First-principles data

initially bare RuAl(110), after adsorbing 8.0 Br per nm², 1.00 nm² cell
functional: r2SCAN+rVV10
remark: from a provisional projection; r2SCAN+rVV10's magnetism here may be an artefact
mean ICOHP of the intact back bonds to Ru before the modification (surface Al bonded to 1 Br of the added atoms): -1.89 eV
mean ICOHP of the intact back bonds to Ru after the modification (surface Al bonded to 1 Br of the added atoms): -1.81 eV

initially bare Ru(0001), after adsorbing 15.9 Br per nm², 0.76 nm² cell
functional: r2SCAN+rVV10
remark: a rebuilt layer, which a real surface needn't reach; from a provisional projection
mean ICOHP of the intact back bonds to Ru before the modification (surface Ru bonded to 1 Br of the added atoms): -1.58 eV
mean ICOHP of the intact back bonds to Ru after the modification (surface Ru bonded to 1 Br of the added atoms): -1.61 eV